Q: What does rigid-ion Morse (force field) give for BaSrTiSnO6 in F-43m, No. 216 (remark: doubtful: the cell and its end members may not have kept one structure)?
A: The mixing energy relative to Ba2TiSnO6 and Sr2TiSnO6 in the Fm-3m structure is 4.221 meV atom⁻¹.